DFT (r2SCAN) gives an O atom (bonded to 4 In; 3.53 Å from the defect) at an O vacancy (charge +2; the missing O was bonded to 2 In and 1 Ga; nearest metals Ga at 2.3 Å, In at 2.5 Å, In at 2.5 Å, Ga at 2.6 Å and In at 2.9 Å) in amorphous indium-gallium oxide (3:1 In:Ga) (remark: such values missed their lab check; a learned potential made the glass) a ¹⁷O quadrupole coupling constant (C_Q) of 3.09 MHz and an electric-field-gradient (EFG) asymmetry η of 0.61.
HSE06 on r2SCAN geometries gives an O atom (bonded to 1 In and 3 Zn; 2.78 Å from the defect) at an O vacancy holding one H (charge -1; as H on metal; the missing O was bonded to 1 In and 3 Zn; nearest metals Zn at 1.5 Å, Zn at 1.9 Å, In at 2.2 Å, Zn at 2.7 Å and Zn at 2.9 Å) in amorphous indium-zinc oxide (1:3 In:Zn) (remark: such values missed their lab check; a learned potential made the glass; it may ionize in a larger cell; metals trap two of the electrons, and in HSE06 such forms are almost never as stable as charge +1) a ¹⁷O quadrupole coupling constant (C_Q) of -2.48 MHz.
LAK on r2SCAN geometries gives an O atom (neighbours Zn at 1.94 Å (which has 3 O), Zn at 2.00 Å (4 O), In at 2.21 Å (6 O), In at 2.25 Å (6 O); 2.89 Å from the defect) at an O vacancy holding two H (charge 0; as two H on metals; the missing O was bonded to 3 In; nearest metals In at 1.9 Å, In at 2.3 Å, In at 2.4 Å, Zn at 3.2 Å and Zn at 3.3 Å) in amorphous In-Zn oxide (In:Zn = 1:1) (remark: such values missed their lab check; a learned potential made the glass; includes a lasting rearrangement of the glass) a ¹⁷O quadrupole coupling constant (C_Q) of 1.35 MHz and an electric-field-gradient (EFG) asymmetry η of 0.70.
LAK on r2SCAN geometries gives an O atom (bonded to 2 In and 1 Ga; 2.39 Å from the defect) at interstitial H (charge -1; as H on metal; nearest metals Ga at 1.8 Å, In at 2.0 Å, In at 2.7 Å, Ga at 3.2 Å and In at 3.4 Å) in amorphous indium-gallium oxide (1:2 In:Ga) (remark: such values missed their lab check; a learned potential made the glass; usually not the lowest form at this charge) a ¹⁷O quadrupole coupling constant (C_Q) of 3.82 MHz.